* hexagonal Mg1 S1 [P63mc, No. 186], neutral S vacancy (site 2 of 4), supercell size: 48 atoms: GGA-PBEsol average outward movement of the atoms coordinating the defect site -0.222 Å, largest host-atom relaxation distance 0.307 Å